hollandite TiO2 (I4/m): theory against experiment

Lattice constant a. Calculations give 10.2 Å with r2SCAN. Measurements give 10.161 Å (hollandite TiO2(H)) and 10.18 Å (TiO2-H (hollandite)).

Density. Calculations give 3.48 g/cm³ with HSE06, 3.36 g/cm³ with PBE, 3.48 g/cm³ with r2SCANh, 3.43 g/cm³ with r2SCAN+U, 3.48 g/cm³ with r2SCAN+rVV10 and 3.45 g/cm³ with r2SCAN. Experiment gives 3.46 g/cm³ (hollandite TiO2(H)).

Lattice constant c. Calculations give 2.96 Å with r2SCAN. Measurements give 2.97 Å (hollandite TiO2(H)).